Zr(NEtMe)4 adsorbed on bare TiN(100), molecular adsorption, coverage 0.56 nm⁻² / vdW-DF2 / minimum Zr-N distance between adsorbate Zr and surface N: 2.41 Å